Calculated properties

DFT (r2SCAN) run on Ta3AlB4 (Pmmm) finished: heat of formation = -0.63 eV/atom
DFT (r2SCAN) run on Ba3O9Pt2 (No. 167) finished: heat of formation = -1.62 eV/atom
DFT (r2SCAN) run on AlCuSr2 (No. 38) finished: heat of formation = -0.11 eV/atom
r2SCAN+U run on CuMg30O32V (No. 123) finished: heat of formation = -2.94 eV/atom
r2SCAN+U run on BiNp2O9Tl3 (No. 164) finished: heat of formation = -2.05 eV/atom
r2SCAN+U run on F7Fr2KMn2 (No. 139) finished: heat of formation = -2.98 eV/atom
DFT (r2SCAN) run on AlCoNiTi (No. 216) finished: heat of formation = -0.63 eV/atom
DFT (r2SCAN) run on Al2Hf3N (No. 213) finished: heat of formation = -0.91 eV/atom
DFT (r2SCAN) run on In2LaY (No. 225) finished: heat of formation = -0.62 eV/atom
r2SCAN+rVV10 run on CaPtBi2 (P4/nmm) finished: heat of formation = -0.60 eV/atom
DFT (r2SCAN) run on Al3Mn4Ti (No. 123) finished: heat of formation = -0.27 eV/atom
DFT (r2SCAN) run on Al3MgPd (No. 62) finished: heat of formation = -0.39 eV/atom
DFT (r2SCAN) run on Ga2GeSe4 (No. 66) finished: heat of formation = -0.44 eV/atom
DFT (r2SCAN) run on Ag2Zn2Al3 (P21/c) finished: heat of formation = 0.07 eV/atom
DFT (r2SCAN) run on SrAg5Ga7 (Imm2) finished: heat of formation = -0.11 eV/atom
DFT (r2SCAN) run on Na2Si2O5 (P21/c) finished: heat of formation = -2.72 eV/atom [measured: formation enthalpy = -589.8 kcal/mol (β, 298 K, form stable up to 951 K)]